Calculated properties

Formula  Symmetry  Method  Magnetic moment per atom [μB per atom]
SrNi<sub>2</sub>TeO<sub>6</sub>  R3  r²SCAN+U  0.0
Na<sub>3</sub>CeZr<sub>2</sub>S<sub>6</sub>  C2/m  r2SCAN meta-GGA  0.0
CaLa<sub>5</sub>Zn<sub>4</sub>  P4/mmm  r2SCAN meta-GGA  0.0
Ra<sub>2</sub>LuPuO<sub>6</sub>  Fm-3m  r²SCAN+U  0.0
Ce<sub>5</sub>Cu<sub>19</sub>P<sub>12</sub>  P31m  r2SCAN meta-GGA  0.0
Cu<sub>3</sub>GeO<sub>4</sub>  Pmn2<sub>1</sub>  r2SCAN meta-GGA  0.1
Li2La3AmSb2O12  P1  r2SCAN meta-GGA  0.3
TiFe<sub>2</sub>Pt  P4/mmm  r2SCAN meta-GGA  1.0
Ca<sub>3</sub>Fe<sub>4</sub>V<sub>6</sub>O<sub>24</sub>  P-1  r²SCAN+U  0.0
Cs<sub>3</sub>Pu<sub>2</sub>Br<sub>9</sub>  P-3m1  r²SCAN+rVV10  0.0
Hf<sub>5</sub>NbMn<sub>6</sub>  Immm  r2SCAN meta-GGA  1.2
Ce<sub>2</sub>Co<sub>15</sub>Ga<sub>2</sub>  R-3m  r2SCAN meta-GGA  1.2